Relaxed structures from a DFT study of an adlayer of cod on Al/Cu-terminated η2-CuAl(001) (axes b < c < a)

They can include metastable forms and reference structures, such as a clean host or a free molecule. Learned potentials proposed many of the starting structures, and made any amorphous part.

A slab (Al60C24Cu55H36), relaxed in rev-vdW-DF2 with the first 80 atoms held:
175
Lattice="11.861 0 0 -5.7262 10.3872 0 0 0 30" pbc="T T F"
Al 3.222 1.439 6
Cu 5.719 1.651 6.026
Al -0.295 3.516 6
Cu 2.202 3.728 6.026
Al 8.048 5.594 6
Cu -1.315 5.806 6.026
Al 4.531 7.671 6
Cu 7.028 7.883 6.026
Al 1.013 9.749 6
Cu 3.511 9.961 6.026
Al 8.217 1.863 6.053
Al 4.699 3.94 6.053
Al 1.182 6.018 6.053
Al -2.335 8.095 6.053
Al 6.008 10.173 6.053
Cu 1.074 1.818 7.314
Cu 9.417 3.895 7.314
Cu 5.9 5.973 7.314
Cu 2.382 8.05 7.314
Cu -1.135 10.128 7.314
Cu 10.333 1.429 7.399
Cu 6.815 3.507 7.399
Cu 3.298 5.584 7.399
Cu -0.219 7.662 7.399
Cu -3.737 9.739 7.399
Al 5.745 1.694 8.638
Al 2.228 3.772 8.638
Al -1.29 5.849 8.638
Al 7.054 7.926 8.638
Al 3.536 10.004 8.638
Al 2.954 0.985 8.86
Al -0.563 3.063 8.86
Al 7.78 5.14 8.86
Al 4.263 7.217 8.86
Al 0.745 9.295 8.86
Al 0.163 0.276 9.083
Al 8.507 2.353 9.083
Al 4.989 4.431 9.083
Al 1.472 6.508 9.083
Al -2.046 8.586 9.083
Cu 7.436 0.541 10.321
Cu 3.919 2.618 10.321
Cu 0.401 4.696 10.321
Cu -3.116 6.773 10.321
Cu 5.227 8.851 10.321
Cu 4.834 0.152 10.406
Cu 1.317 2.229 10.406
Cu -2.201 4.307 10.406
Cu 6.143 6.384 10.406
Cu 2.625 8.462 10.406
Al 9.552 0.107 11.668
Cu 0.189 0.319 11.694
Al 2.686 0.531 11.72
Al 6.035 2.185 11.668
Cu 8.532 2.397 11.694
Al -0.832 2.608 11.72
Al 2.517 4.262 11.668
Cu 5.015 4.474 11.694
Al 7.512 4.686 11.72
Al -1 6.34 11.668
Cu 1.497 6.551 11.694
Al 3.995 6.763 11.72
Al -4.518 8.417 11.668
Cu -2.02 8.629 11.694
Al 0.477 8.841 11.72
Cu 7.404 0.486 12.982
Cu 3.886 2.564 12.982
Cu 0.369 4.641 12.982
Cu -3.148 6.718 12.982
Cu 5.195 8.796 12.982
Cu 4.802 0.097 13.067
Cu 1.284 2.175 13.067
Cu -2.233 4.252 13.067
Cu 6.111 6.33 13.067
Cu 2.593 8.407 13.067
Al 0.214 0.362 14.305
Al 8.557 2.44 14.305
Al 5.04 4.517 14.305
Al 1.523 6.595 14.305
Al -1.995 8.672 14.305
Al 5.772 1.779 14.52
Al -1.222 5.924 14.509
Al 2.261 3.829 14.557
Al 7.037 7.952 14.6
Al 3.561 9.993 14.61
Al 2.999 1.022 14.72
Al -0.558 3.116 14.7
Al 7.82 5.138 14.717
Al 4.274 7.237 14.716
Al 0.726 9.331 14.732
Cu 7.66 0.909 16.036
Cu 10.238 1.321 15.972
Cu -2.901 7.147 16.024
Cu -3.78 9.601 15.982
Cu 6.759 3.331 16.09
Cu 3.217 5.455 16.084
Cu -0.35 7.534 16.104
Cu 4.173 3.074 16.201
Cu 0.68 5.145 16.194
Cu 5.496 9.31 16.185
Al 5.48 5.248 17.048
Al 0.578 0.97 17.104
Al 1.933 7.325 17.083
Cu 3.036 1.111 17.204
Cu -0.47 3.189 17.162
Cu 7.891 5.232 17.197
Al -1.573 5.38 17.216
Cu 4.376 7.447 17.208
Cu 0.77 9.445 17.228
Al 5.485 1.243 17.258
Al 2.02 3.42 17.436
Al 8.834 2.798 17.533
Al 6.973 7.686 17.581
Al -1.834 9.054 17.582
Al 3.379 9.851 17.632
H 10.506 0.685 19.306
C 8.701 1.875 19.344
C -4.124 8.357 19.342
H -4.509 9.399 19.341
C 9.406 0.514 19.369
H 7.607 1.711 19.441
H -2.211 7.356 19.423
C -2.592 8.4 19.376
H 0.014 5.308 19.529
H 4.839 4.373 19.617
H 3.715 5.729 19.593
H 2.935 0.666 19.85
H 3.189 2.737 19.847
C 2.834 3.769 19.953
H 2.075 6.726 19.964
H 0.904 2.986 20.055
C 1.492 3.913 20.112
C 3.934 4.782 20.106
H 1.317 9.719 20.176
H -1.667 3.163 20.252
H 8.553 3.821 20.284
H 5.949 7.649 20.328
H 3.722 8.955 20.344
H -0.894 9.417 20.277
C 9.134 2.885 20.416
C 0.671 5.123 20.407
H 7.315 6.523 20.429
C 7.046 7.597 20.481
C -1.948 9.201 20.537
C 3.416 9.991 20.595
C 3.102 0.156 20.828
C 1.4 6.419 20.78
H 0.639 7.213 20.839
C 1.96 9.934 21.059
H -0.029 4.851 21.219
H 3.817 0.814 21.359
H 4.064 10.266 21.444
H -1.893 8.608 21.467
C 1.807 0.192 21.595
C 4.294 5.047 21.578
H 5.238 5.622 21.601
H 1.84 9.047 21.709
C 7.083 0.708 21.802
H 1.465 1.215 21.806
C 8.979 2.422 21.888
C 7.354 8.103 21.915
H 6.042 0.524 22.099
H 9.757 1.68 22.114
H 4.538 4.084 22.066
C 2.113 6.337 22.109
C -4.69 9.59 22.072
C 7.608 1.882 22.186
H -3.487 7.798 22.189
C 3.282 5.761 22.425
H 9.181 3.284 22.545
H 6.683 7.583 22.618
H 6.266 9.898 22.609
H 6.942 2.555 22.74
H 1.561 6.785 22.943
H 3.572 5.813 23.481

A slab (Al60C24Cu55H36), relaxed in rev-vdW-DF2 with the first 80 atoms held:
175
Lattice="11.861 0 0 -5.7262 10.3872 0 0 0 30" pbc="T T F"
Al 3.222 1.439 6
Cu 5.719 1.651 6.026
Al -0.295 3.516 6
Cu 2.202 3.728 6.026
Al 8.048 5.594 6
Cu -1.315 5.806 6.026
Al 4.531 7.671 6
Cu 7.028 7.883 6.026
Al 1.013 9.749 6
Cu 3.511 9.961 6.026
Al 8.217 1.863 6.053
Al 4.699 3.94 6.053
Al 1.182 6.018 6.053
Al -2.335 8.095 6.053
Al 6.008 10.173 6.053
Cu 1.074 1.818 7.314
Cu 9.417 3.895 7.314
Cu 5.9 5.973 7.314
Cu 2.382 8.05 7.314
Cu -1.135 10.128 7.314
Cu 10.333 1.429 7.399
Cu 6.815 3.507 7.399
Cu 3.298 5.584 7.399
Cu -0.219 7.662 7.399
Cu -3.737 9.739 7.399
Al 5.745 1.694 8.638
Al 2.228 3.772 8.638
Al -1.29 5.849 8.638
Al 7.054 7.926 8.638
Al 3.536 10.004 8.638
Al 2.954 0.985 8.86
Al -0.563 3.063 8.86
Al 7.78 5.14 8.86
Al 4.263 7.217 8.86
Al 0.745 9.295 8.86
Al 0.163 0.276 9.083
Al 8.507 2.353 9.083
Al 4.989 4.431 9.083
Al 1.472 6.508 9.083
Al -2.046 8.586 9.083
Cu 7.436 0.541 10.321
Cu 3.919 2.618 10.321
Cu 0.401 4.696 10.321
Cu -3.116 6.773 10.321
Cu 5.227 8.851 10.321
Cu 4.834 0.152 10.406
Cu 1.317 2.229 10.406
Cu -2.201 4.307 10.406
Cu 6.143 6.384 10.406
Cu 2.625 8.462 10.406
Al 9.552 0.107 11.668
Cu 0.189 0.319 11.694
Al 2.686 0.531 11.72
Al 6.035 2.185 11.668
Cu 8.532 2.397 11.694
Al -0.832 2.608 11.72
Al 2.517 4.262 11.668
Cu 5.015 4.474 11.694
Al 7.512 4.686 11.72
Al -1 6.34 11.668
Cu 1.497 6.551 11.694
Al 3.995 6.763 11.72
Al -4.518 8.417 11.668
Cu -2.02 8.629 11.694
Al 0.477 8.841 11.72
Cu 7.404 0.486 12.982
Cu 3.886 2.564 12.982
Cu 0.369 4.641 12.982
Cu -3.148 6.718 12.982
Cu 5.195 8.796 12.982
Cu 4.802 0.097 13.067
Cu 1.284 2.175 13.067
Cu -2.233 4.252 13.067
Cu 6.111 6.33 13.067
Cu 2.593 8.407 13.067
Al 0.214 0.362 14.305
Al 8.557 2.44 14.305
Al 5.04 4.517 14.305
Al 1.523 6.595 14.305
Al -1.995 8.672 14.305
Al 2.254 3.859 14.516
Al 7.118 8.004 14.507
Al 5.772 1.685 14.605
Al -1.251 5.904 14.555
Al 3.522 10.028 14.603
Al 2.934 1.019 14.73
Al -0.521 3.094 14.714
Al 7.787 5.191 14.701
Al 4.301 7.219 14.717
Al 0.759 9.315 14.723
Cu 10.288 1.289 15.998
Cu 4.141 2.984 16.027
Cu 6.716 3.397 15.974
Cu 5.447 9.228 16.039
Cu 3.242 5.403 16.092
Cu -0.302 7.529 16.093
Cu -3.868 9.607 16.109
Cu 7.708 0.996 16.193
Cu 0.656 5.159 16.205
Cu -2.844 7.212 16.168
Al 8.911 3.047 17.103
Al 1.968 7.319 17.056
Al -1.576 9.408 17.067
Cu 2.979 1.135 17.223
Cu -0.498 3.212 17.184
Al 1.959 3.317 17.246
Cu 7.856 5.266 17.167
Cu 4.388 7.292 17.189
Al 6.783 7.463 17.215
Cu 0.875 9.511 17.219
Al -1.516 5.499 17.426
Al 0.381 0.76 17.581
Al 5.587 1.533 17.607
Al 5.31 4.855 17.557
Al 3.477 9.783 17.594
H 6.945 2.733 19.34
C 11.478 0.34 19.439
C 5.846 2.548 19.366
H 4.028 3.712 19.389
C 5.122 3.898 19.352
C 4.307 10.185 19.418
H 1.089 6.618 19.48
H -3.694 7.38 19.686
H -2.155 8.223 19.665
H 9.363 0.595 19.797
H 4.697 8.091 19.845
H -5.429 9.933 19.816
H 3.482 1.27 20.01
H -0.939 2.358 19.974
H -2.756 5.244 19.96
C -2.053 6.085 20.04
H 0.791 2.042 20.133
H -0.517 4.673 20.066
C -0.741 5.745 20.134
H -0.33 8.601 20.106
C -2.711 7.43 20.188
H 3.047 8.6 20.198
H 5.918 0.574 20.268
C -0.207 1.596 20.312
C 4.102 8.925 20.269
H 6.53 5.197 20.386
H 4.865 5.795 20.357
C 0.459 6.599 20.398
C 5.557 1.584 20.546
C 5.473 4.877 20.48
C 4.081 1.454 20.933
C 0.212 8.037 20.878
H 1.191 8.534 20.957
H 1.083 6.063 21.139
H 6.146 1.848 21.441
H 3.953 0.528 21.529
C 3.42 2.569 21.698
C -2.957 7.828 21.652
H -3.555 8.761 21.658
C -0.347 1.415 21.847
C 4.48 9.063 21.77
H 5.578 9.126 21.848
C 5.259 4.347 21.923
H 2.377 2.348 21.952
C 3.894 3.747 22.136
H -3.615 7.07 22.118
H 0.361 0.624 22.156
H 6.052 3.625 22.16
C -0.458 8.106 22.227
H 0.003 2.345 22.327
H 4.173 8.143 22.297
C 10.133 1.105 22.358
C 3.847 10.273 22.379
C -1.759 8.013 22.537
H 5.396 5.189 22.622
H 9.555 1.952 22.744
H 3.185 4.376 22.688
H 2.828 10.167 22.768
H 0.232 8.226 23.07
H -2.011 8.088 23.601

A slab (Al60C32Cu55H48), relaxed in rev-vdW-DF2 with the first 80 atoms held:
195
Lattice="11.861 0 0 -5.7262 10.3872 0 0 0 30" pbc="T T F"
Al 3.222 1.439 6
Cu 5.719 1.651 6.026
Al -0.295 3.516 6
Cu 2.202 3.728 6.026
Al 8.048 5.594 6
Cu -1.315 5.806 6.026
Al 4.531 7.671 6
Cu 7.028 7.883 6.026
Al 1.013 9.749 6
Cu 3.511 9.961 6.026
Al 8.217 1.863 6.053
Al 4.699 3.94 6.053
Al 1.182 6.018 6.053
Al -2.335 8.095 6.053
Al 6.008 10.173 6.053
Cu 1.074 1.818 7.314
Cu 9.417 3.895 7.314
Cu 5.9 5.973 7.314
Cu 2.382 8.05 7.314
Cu -1.135 10.128 7.314
Cu 10.333 1.429 7.399
Cu 6.815 3.507 7.399
Cu 3.298 5.584 7.399
Cu -0.219 7.662 7.399
Cu -3.737 9.739 7.399
Al 5.745 1.694 8.638
Al 2.228 3.772 8.638
Al -1.29 5.849 8.638
Al 7.054 7.926 8.638
Al 3.536 10.004 8.638
Al 2.954 0.985 8.86
Al -0.563 3.063 8.86
Al 7.78 5.14 8.86
Al 4.263 7.217 8.86
Al 0.745 9.295 8.86
Al 0.163 0.276 9.083
Al 8.507 2.353 9.083
Al 4.989 4.431 9.083
Al 1.472 6.508 9.083
Al -2.046 8.586 9.083
Cu 7.436 0.541 10.321
Cu 3.919 2.618 10.321
Cu 0.401 4.696 10.321
Cu -3.116 6.773 10.321
Cu 5.227 8.851 10.321
Cu 4.834 0.152 10.406
Cu 1.317 2.229 10.406
Cu -2.201 4.307 10.406
Cu 6.143 6.384 10.406
Cu 2.625 8.462 10.406
Al 9.552 0.107 11.668
Cu 0.189 0.319 11.694
Al 2.686 0.531 11.72
Al 6.035 2.185 11.668
Cu 8.532 2.397 11.694
Al -0.832 2.608 11.72
Al 2.517 4.262 11.668
Cu 5.015 4.474 11.694
Al 7.512 4.686 11.72
Al -1 6.34 11.668
Cu 1.497 6.551 11.694
Al 3.995 6.763 11.72
Al -4.518 8.417 11.668
Cu -2.02 8.629 11.694
Al 0.477 8.841 11.72
Cu 7.404 0.486 12.982
Cu 3.886 2.564 12.982
Cu 0.369 4.641 12.982
Cu -3.148 6.718 12.982
Cu 5.195 8.796 12.982
Cu 4.802 0.097 13.067
Cu 1.284 2.175 13.067
Cu -2.233 4.252 13.067
Cu 6.111 6.33 13.067
Cu 2.593 8.407 13.067
Al 0.214 0.362 14.305
Al 8.557 2.44 14.305
Al 5.04 4.517 14.305
Al 1.523 6.595 14.305
Al -1.995 8.672 14.305
Al 2.268 3.853 14.521
Al 3.612 10.1 14.489
Al -1.286 5.815 14.619
Al 7.076 7.982 14.592
Al 5.684 1.63 14.683
Al -0.527 3.036 14.676
Al 7.784 5.169 14.665
Al 0.809 9.287 14.681
Al 2.862 1.07 14.762
Al 4.27 7.318 14.846
Cu 7.692 0.955 16.042
Cu 6.791 3.352 15.965
Cu -0.35 7.537 15.965
Cu 10.242 1.286 16.109
Cu 4.207 3.035 16.136
Cu 3.196 5.461 16.059
Cu -2.905 7.15 16.057
Cu 0.637 5.149 16.158
Cu 5.492 9.254 16.191
Cu -3.808 9.596 16.172
Cu 3.83 0.691 16.946
Al 5.447 5.157 17.029
Cu -0.642 3.313 17.083
Cu 7.919 5.242 17.115
Al 1.773 7.273 17.113
Cu 0.555 9.599 17.106
Al 3.212 9.621 17.206
Al 2.05 3.439 17.27
Al 0.492 0.883 17.425
Cu 4.253 7.366 17.427
Al 8.783 2.883 17.592
Al 6.863 7.541 17.608
Al 5.923 1.682 17.712
Al -1.446 5.651 17.654
Al -1.788 8.764 17.674
H 3.071 2.213 19.246
C 2.09 2.711 19.152
C 0.967 1.669 19.28
H -0.016 6.751 19.422
C 4.803 7.472 19.443
C 8.037 2.69 19.502
C -1.112 6.569 19.458
C -1.831 7.925 19.508
C 6.678 1.992 19.567
H 0.043 2.2 19.576
C 6.307 7.521 19.579
H 7.895 3.768 19.723
H 2.853 4.659 19.704
H 4.425 6.483 19.749
H -2.91 7.748 19.659
H 4.244 9.554 19.724
H -3.825 10.158 19.777
H 6.854 0.944 19.877
H 1.106 4.516 19.852
H 0.699 8.926 19.935
H 5.198 3.536 20.009
C 2.048 3.971 20.04
H 6.635 8.489 19.981
H 10.104 2.597 20.139
H 2.955 8.391 20.092
C 1.207 0.499 20.239
H 9.254 1.053 20.227
H 6.353 5.445 20.171
H 7.929 6.223 20.219
C 4.041 8.564 20.182
H -1.616 9.977 20.214
C 9.139 2.135 20.419
C 6.865 6.388 20.437
H -5.484 10.365 20.364
H 4.746 1.906 20.512
C 5.599 2.609 20.467
H -2.41 5.172 20.521
H -0.714 4.736 20.552
C -1.398 5.601 20.617
C -1.369 8.959 20.571
C 0.123 8.951 20.889
H 0.393 9.924 21.336
H 2.79 1.217 21.538
H -1.933 8.847 21.514
C 1.761 0.834 21.645
C 2.225 3.804 21.57
H 3.153 3.237 21.745
C 4.422 8.671 21.688
C 0.653 7.895 21.812
H 5.449 9.067 21.762
C 8.977 2.362 21.944
C 6.031 2.956 21.911
H 6.759 3.781 21.864
H 2.39 4.811 21.986
C -1.282 6.218 22.029
C 6.728 6.635 21.963
H 8.767 3.435 22.106
H -2.071 6.975 22.148
H 1.674 8.102 22.148
H 7.113 7.65 22.174
H 3.758 9.417 22.153
H -3.893 10.278 22.215
C 1.082 3.147 22.289
C 0.08 6.792 22.319
C 0.904 1.821 22.364
H 9.956 2.17 22.411
C 4.337 7.363 22.412
H 5.151 3.337 22.454
H 7.4 5.938 22.492
C 5.336 6.474 22.511
C 7.936 1.518 22.621
C 6.625 1.794 22.635
H 0.362 3.804 22.788
H -1.505 5.432 22.77
H 0.048 1.423 22.92
H 3.37 7.095 22.851
H 5.13 5.534 23.031
H 0.697 6.206 23.01
H 8.288 0.619 23.14
H 5.939 1.116 23.155

A slab (Al60C32Cu55H48), relaxed in rev-vdW-DF2 with the first 80 atoms held:
195
Lattice="11.861 0 0 -5.7262 10.3872 0 0 0 30" pbc="T T F"
Al 3.222 1.439 6
Cu 5.719 1.651 6.026
Al -0.295 3.516 6
Cu 2.202 3.728 6.026
Al 8.048 5.594 6
Cu -1.315 5.806 6.026
Al 4.531 7.671 6
Cu 7.028 7.883 6.026
Al 1.013 9.749 6
Cu 3.511 9.961 6.026
Al 8.217 1.863 6.053
Al 4.699 3.94 6.053
Al 1.182 6.018 6.053
Al -2.335 8.095 6.053
Al 6.008 10.173 6.053
Cu 1.074 1.818 7.314
Cu 9.417 3.895 7.314
Cu 5.9 5.973 7.314
Cu 2.382 8.05 7.314
Cu -1.135 10.128 7.314
Cu 10.333 1.429 7.399
Cu 6.815 3.507 7.399
Cu 3.298 5.584 7.399
Cu -0.219 7.662 7.399
Cu -3.737 9.739 7.399
Al 5.745 1.694 8.638
Al 2.228 3.772 8.638
Al -1.29 5.849 8.638
Al 7.054 7.926 8.638
Al 3.536 10.004 8.638
Al 2.954 0.985 8.86
Al -0.563 3.063 8.86
Al 7.78 5.14 8.86
Al 4.263 7.217 8.86
Al 0.745 9.295 8.86
Al 0.163 0.276 9.083
Al 8.507 2.353 9.083
Al 4.989 4.431 9.083
Al 1.472 6.508 9.083
Al -2.046 8.586 9.083
Cu 7.436 0.541 10.321
Cu 3.919 2.618 10.321
Cu 0.401 4.696 10.321
Cu -3.116 6.773 10.321
Cu 5.227 8.851 10.321
Cu 4.834 0.152 10.406
Cu 1.317 2.229 10.406
Cu -2.201 4.307 10.406
Cu 6.143 6.384 10.406
Cu 2.625 8.462 10.406
Al 9.552 0.107 11.668
Cu 0.189 0.319 11.694
Al 2.686 0.531 11.72
Al 6.035 2.185 11.668
Cu 8.532 2.397 11.694
Al -0.832 2.608 11.72
Al 2.517 4.262 11.668
Cu 5.015 4.474 11.694
Al 7.512 4.686 11.72
Al -1 6.34 11.668
Cu 1.497 6.551 11.694
Al 3.995 6.763 11.72
Al -4.518 8.417 11.668
Cu -2.02 8.629 11.694
Al 0.477 8.841 11.72
Cu 7.404 0.486 12.982
Cu 3.886 2.564 12.982
Cu 0.369 4.641 12.982
Cu -3.148 6.718 12.982
Cu 5.195 8.796 12.982
Cu 4.802 0.097 13.067
Cu 1.284 2.175 13.067
Cu -2.233 4.252 13.067
Cu 6.111 6.33 13.067
Cu 2.593 8.407 13.067
Al 0.214 0.362 14.305
Al 8.557 2.44 14.305
Al 5.04 4.517 14.305
Al 1.523 6.595 14.305
Al -1.995 8.672 14.305
Al 2.283 3.842 14.549
Al 7.095 8.033 14.49
Al 3.603 10.089 14.486
Al 5.693 1.7 14.591
Al 2.914 1 14.673
Al 7.742 5.184 14.679
Al -1.305 5.736 14.718
Al 0.785 9.303 14.676
Al -0.429 3.022 14.755
Al 4.308 7.298 14.895
Cu 7.609 0.905 15.976
Cu 6.78 3.309 15.969
Cu -2.863 7.192 16.036
Cu -0.324 7.56 15.981
Cu 10.213 1.319 16.073
Cu 3.256 5.431 16.117
Cu -3.838 9.586 16.115
Cu 4.199 3.031 16.163
Cu 0.654 5.122 16.192
Cu 5.464 9.232 16.2
Cu -1.298 3.711 16.905
Cu 3.149 1.043 17.084
Al 5.54 5.028 17.089
Cu 8.185 5.083 17.096
Al 1.871 7.208 17.093
Al 6.884 7.402 17.188
Cu 0.788 9.439 17.152
Al 3.264 9.66 17.188
Al 2.016 3.389 17.334
Al 0.448 0.874 17.374
Al 5.611 1.403 17.602
Cu 4.383 7.283 17.629
Al -1.7 9.112 17.599
Al 8.547 2.573 17.658
Al -1.346 5.999 17.723
C 0.482 1.696 19.239
C 1.519 2.836 19.242
H -3.182 8.082 19.264
H -0.517 2.154 19.352
C -2.091 8.236 19.412
C 6.31 1.885 19.47
C 7.784 2.323 19.508
H 2.485 2.443 19.614
C -1.454 6.847 19.556
H 5.503 3.873 19.744
H 0.139 4.423 19.7
H 1.819 4.937 19.691
C 3.681 7.086 19.714
C 4.959 7.638 19.706
H 5.012 8.734 19.741
H 2.325 8.802 19.693
H 7.805 3.386 19.826
H 4.309 2.592 19.934
H 3.624 6.003 19.877
H -0.403 6.96 19.884
H -4.309 10.232 19.927
H 6.217 0.891 19.952
C 1.152 4.113 20.013
H 8.799 0.495 20.111
H 8.69 5.618 20.065
H 7.071 7.319 20.128
C 5.354 2.858 20.171
H -1.978 10.267 20.214
C 0.669 0.579 20.281
H 6.057 5.869 20.308
H 1.614 7.302 20.32
C 2.542 7.898 20.291
H 11.573 0.03 20.358
C 6.077 6.963 20.448
C 8.671 1.535 20.474
H 9.681 1.98 20.5
C -2.19 5.89 20.503
H -1.637 4.937 20.596
C -1.931 9.228 20.599
H 0.223 9.14 20.729
H -2.787 9.154 21.294
C -0.644 9.125 21.42
H 2.081 1.506 21.644
C 1.217 4.062 21.559
H 3.771 9.069 21.629
C 1.091 1.021 21.703
C 5.447 2.939 21.718
C 2.956 8.332 21.724
H 2.209 3.671 21.849
H -3.145 7.3 21.826
H 7.199 0.884 21.937
C 8.128 1.477 21.928
H 1.172 5.101 21.925
C -2.446 6.459 21.916
C 5.889 7.313 21.96
H 5.861 8.414 22.048
H -0.543 10.062 22.001
H 5.281 1.919 22.11
H 4.593 3.543 22.071
C 0.124 3.273 22.223
H 2.119 8.849 22.211
H 1.219 0.116 22.324
C 0.088 1.938 22.323
C 6.713 3.51 22.302
C -0.466 7.996 22.399
C 7.87 2.851 22.453
H -2.959 5.69 22.516
H 6.787 6.982 22.5
C 3.414 7.156 22.539
H 8.856 0.946 22.563
H 6.666 4.548 22.646
C 4.674 6.702 22.611
C -1.202 6.899 22.631
H -0.701 3.851 22.653
H -0.764 1.469 22.827
H 8.722 3.378 22.898
H 0.407 8.125 23.05
H 2.633 6.594 23.062
H 4.851 5.797 23.201
H -0.845 6.234 23.426

A slab (Al60C32Cu55H48), relaxed in rev-vdW-DF2 with the first 80 atoms held:
195
Lattice="11.861 0 0 -5.7262 10.3872 0 0 0 30" pbc="T T F"
Al 3.222 1.439 6
Cu 5.719 1.651 6.026
Al -0.295 3.516 6
Cu 2.202 3.728 6.026
Al 8.048 5.594 6
Cu -1.315 5.806 6.026
Al 4.531 7.671 6
Cu 7.028 7.883 6.026
Al 1.013 9.749 6
Cu 3.511 9.961 6.026
Al 8.217 1.863 6.053
Al 4.699 3.94 6.053
Al 1.182 6.018 6.053
Al -2.335 8.095 6.053
Al 6.008 10.173 6.053
Cu 1.074 1.818 7.314
Cu 9.417 3.895 7.314
Cu 5.9 5.973 7.314
Cu 2.382 8.05 7.314
Cu -1.135 10.128 7.314
Cu 10.333 1.429 7.399
Cu 6.815 3.507 7.399
Cu 3.298 5.584 7.399
Cu -0.219 7.662 7.399
Cu -3.737 9.739 7.399
Al 5.745 1.694 8.638
Al 2.228 3.772 8.638
Al -1.29 5.849 8.638
Al 7.054 7.926 8.638
Al 3.536 10.004 8.638
Al 2.954 0.985 8.86
Al -0.563 3.063 8.86
Al 7.78 5.14 8.86
Al 4.263 7.217 8.86
Al 0.745 9.295 8.86
Al 0.163 0.276 9.083
Al 8.507 2.353 9.083
Al 4.989 4.431 9.083
Al 1.472 6.508 9.083
Al -2.046 8.586 9.083
Cu 7.436 0.541 10.321
Cu 3.919 2.618 10.321
Cu 0.401 4.696 10.321
Cu -3.116 6.773 10.321
Cu 5.227 8.851 10.321
Cu 4.834 0.152 10.406
Cu 1.317 2.229 10.406
Cu -2.201 4.307 10.406
Cu 6.143 6.384 10.406
Cu 2.625 8.462 10.406
Al 9.552 0.107 11.668
Cu 0.189 0.319 11.694
Al 2.686 0.531 11.72
Al 6.035 2.185 11.668
Cu 8.532 2.397 11.694
Al -0.832 2.608 11.72
Al 2.517 4.262 11.668
Cu 5.015 4.474 11.694
Al 7.512 4.686 11.72
Al -1 6.34 11.668
Cu 1.497 6.551 11.694
Al 3.995 6.763 11.72
Al -4.518 8.417 11.668
Cu -2.02 8.629 11.694
Al 0.477 8.841 11.72
Cu 7.404 0.486 12.982
Cu 3.886 2.564 12.982
Cu 0.369 4.641 12.982
Cu -3.148 6.718 12.982
Cu 5.195 8.796 12.982
Cu 4.802 0.097 13.067
Cu 1.284 2.175 13.067
Cu -2.233 4.252 13.067
Cu 6.111 6.33 13.067
Cu 2.593 8.407 13.067
Al 0.214 0.362 14.305
Al 8.557 2.44 14.305
Al 5.04 4.517 14.305
Al 1.523 6.595 14.305
Al -1.995 8.672 14.305
Al 5.822 1.785 14.48
Al -1.237 5.925 14.537
Al 2.195 3.767 14.619
Al 7.028 7.918 14.626
Al 3.556 10.029 14.597
Al 3.007 0.987 14.672
Al -0.61 3.093 14.685
Al 7.827 5.116 14.686
Al 4.264 7.246 14.679
Al 0.727 9.383 14.86
Cu 4.152 2.985 16.011
Cu 3.266 5.414 15.984
Cu -3.788 9.597 15.961
Cu 10.212 1.308 16.102
Cu 6.733 3.338 16.111
Cu -2.896 7.175 16.073
Cu -0.358 7.541 16.131
Cu 7.702 0.917 16.159
Cu 0.688 5.163 16.17
Cu 5.462 9.296 16.155
Al 1.978 7.248 17.013
Al 0.612 0.947 17.118
Cu 3.042 1.103 17.127
Cu -0.307 3.178 17.086
Cu 7.603 5.411 17.083
Cu 4.505 7.271 17.128
Al 5.465 1.2 17.164
Al -1.555 5.5 17.332
Cu 0.758 9.396 17.45
Al 8.807 2.925 17.482
Al 2.218 3.58 17.626
Al 5.191 4.835 17.58
Al 6.974 7.815 17.604
Al -1.87 9.043 17.648
Al 3.365 9.619 17.624
H 0.828 0.281 19.29
C -1.802 4.84 19.271
C 9.439 3.426 19.365
C 4.564 4.223 19.42
C -4.263 8.597 19.378
C 3.053 3.948 19.486
C -2.766 8.939 19.508
C 1.272 9.596 19.471
H 10.252 2.702 19.576
H 5.112 3.269 19.566
H 0.254 4.291 19.586
H -2.553 5.563 19.639
H -0.011 6.026 19.63
H 5.64 9.537 19.591
C 2.783 9.679 19.59
H -2.696 10.021 19.75
H 2.948 1.804 19.806
H 0.932 8.586 19.762
C -5.169 9.735 19.844
H 6.516 1.269 19.95
H 2.544 4.857 19.859
H 3.04 7.566 19.935
H 5.123 0.191 19.957
H 8.821 0.264 20.01
C -0.444 5.06 19.965
H 7.394 7.719 20.024
H 7.438 3.817 20.115
H 6.153 5.562 20.061
C 6.19 0.253 20.233
C 2.651 2.732 20.34
H 4.539 6.212 20.275
H 1.548 2.685 20.424
C 8.353 3.29 20.437
C 5.128 5.287 20.386
C 3.323 8.519 20.425
H 8.088 2.226 20.531
H -2.286 7.101 20.527
H 4.422 8.525 20.457
C -2.076 8.174 20.641
H -0.979 8.271 20.573
C -5.051 10.102 21.354
H 1.602 0.294 21.49
C -0.39 5.049 21.512
H -0.163 0.382 21.618
H 4.362 2.478 21.623
C 6.251 0.098 21.784
C 3.281 2.648 21.752
C 8.737 3.809 21.846
H 8.837 4.907 21.811
H 0.616 5.4 21.803
C 5.23 4.935 21.891
H -1.104 5.795 21.899
H 1.746 8.1 21.866
C 2.783 8.475 21.884
H 5.748 3.963 21.978
H 0.173 9.467 22.02
C -0.646 3.71 22.147
C -2.498 8.604 22.073
H -2.375 9.699 22.149
H 5.506 0.785 22.214
C 6.848 8.891 22.233
H 2.876 1.758 22.264
C 10 3.18 22.335
H 5.892 5.681 22.364
H 3.374 7.736 22.447
C 7.574 0.333 22.458
H 0.227 3.136 22.47
H 7.902 3.592 22.534
C -3.888 8.21 22.503
C 2.832 9.813 22.549
C 3.065 3.866 22.59
C 3.926 4.89 22.633
H 5.893 8.498 22.599
H 9.92 2.189 22.794
H -1.778 8.165 22.786
H 7.713 1.307 22.936
H -3.968 7.291 23.095
H 3.753 10.081 23.079
H 2.143 3.925 23.176
H 3.678 5.754 23.257
